formula	space group	case	theory	remark	ballistic electrical conductance per unit width with a rigid -0.2 eV shift of the Fermi level [G₀/nm]	ballistic electrical conductance per unit width with a rigid -0.1 eV shift of the Fermi level [G₀/nm]	ballistic electrical conductance per unit width with a rigid +0.1 eV shift of the Fermi level [G₀/nm]	ballistic electrical conductance per unit width with a rigid +0.2 eV shift of the Fermi level [G₀/nm]
Ag	Fm-3m, no. 225	freestanding 0.47-nm-thick (111)-oriented thin film, 2 atomic layers, 300 K, current along [10-1]	RPBE on rescaled r²SCAN geometries	not checked against measurements	5.48	5.67	5.87	5.80